When a neutral lanthanum vacancy defect (Vac_La) in intermetallic La2Rh3AuGa4 in P-4m2 (30-atom supercell, referenced to the pure elements) is calculated with PBEsol, the formation enthalpy is 3.9 eV.

When a neutral rhodium antisite on the nickel site (Rh_Ni) in rhodium platinum nickel germanide (RhPtNi2Ge2) in P4mm (24-atom supercell, referenced to the pure elements) is calculated with PBEsol, the formation enthalpy is 0.4 eV.

We ran PET-OMat-S (machine-learned potential) on a neutral silicon antisite on the germanium site (Si_Ge) in Ir2CaSiGe in I4mm (25-atom supercell, referenced to the pure elements) and found that its formation enthalpy is -0.6 eV.

When a neutral Cu vacancy (next to 1 Au, 1 Cu and 6 Sn) in CoAu2Cu3Sn6 in P3m1 (36-atom cell, from the pure elements) is calculated with HSE06 (remark: doubtful: it includes the strain energy of another functional's geometry), the formation enthalpy is 0.4 eV.